Calculated properties

Q: What does LDA give for sodium tantalum fluoride (NaTaF6) [Fm-3m]?
A: The VRH Poisson's ratio is 0.352.

Task: estimate the PBEsol result for CsPN2 [Fd-3m].
Answer: VRH Poisson's ratio 0.205, polycrystalline longitudinal elastic wave velocity vl 7.691 km/s, S-wave velocity of the polycrystalline material 4.683 km/s and Debye temperature derived from elastic moduli 643.7 K

Task: estimate the PBEsol result for the Zr-Zn compound Zr3Zn [Pm-3n].
Answer: VRH Poisson's ratio 0.270, polycrystalline longitudinal elastic wave velocity vl 5.073 km/s, S-wave velocity of the polycrystalline material 2.848 km/s and Debye temperature derived from elastic moduli 348.2 K

Task: estimate the vdW-DF3-opt1 result for Hf3ZrN [Pm-3m].
Answer: VRH Poisson's ratio 0.275, polycrystalline longitudinal elastic wave velocity vl 4.712 km/s, S-wave velocity of the polycrystalline material 2.626 km/s and Debye temperature derived from elastic moduli 333.2 K

Q: What does PBEsol give for the Nb-Mn-Ir-Ni compound NbMnIrNi [Pmmm]?
A: The VRH Poisson's ratio is 0.267, the polycrystalline longitudinal elastic wave velocity vl is 5.580 km/s, the S-wave velocity of the polycrystalline material is 3.147 km/s and the Debye temperature derived from elastic moduli is 441.7 K.

Task: estimate the PBEsol+D3(BJ) result for potassium barium antimonide (KBaSb) [F-43m].
Answer: VRH Poisson's ratio 0.319, polycrystalline longitudinal elastic wave velocity vl 3.062 km/s, S-wave velocity of the polycrystalline material 1.577 km/s and Debye temperature derived from elastic moduli 150.5 K

Q: What does PBEsol give for CsO4Br [F-43m]?
A: The VRH Poisson's ratio is 0.276, the polycrystalline longitudinal elastic wave velocity vl is 2.398 km/s, the S-wave velocity of the polycrystalline material is 1.335 km/s and the Debye temperature derived from elastic moduli is 157.2 K.

Q: What does PBEsol give for TiRh7 [Fm-3m]?
A: The VRH Poisson's ratio is 0.253, the polycrystalline longitudinal elastic wave velocity vl is 6.523 km/s, the S-wave velocity of the polycrystalline material is 3.752 km/s and the Debye temperature derived from elastic moduli is 519.9 K.